First-principles data

| formula | space group | functional | spin moment of vanadium [μ_B] |
|---|---|---|---|
| C15 V2Hf | Fd-3m | B3LYP | 1.59 |
| C40 VSi2 | P6_422 | DFT-LDA | 0.00 |